## amorphous SiO2 with 4.1 Si-CH3 groups/nm², Cl atom (bonded to Al; one of 3 alike) of intact adsorbed AlCl3, coverage = 0.69/nm2
r²SCAN on r²SCAN+rVV10 geometries results
remark: one small patch, and a learned potential made the glass
ground-state Bader charge of Cl: -0.81 e
Bader charge on Cl in the core-hole state, including the charge of the hole: 0.03 e
Bader electrons gained by the adsorbate upon core-hole creation (overestimates the charge transfer): 0.07
highest minus lowest initial-state Cl 2p3/2 core-level shift (CLS) among like atoms: 0.05 eV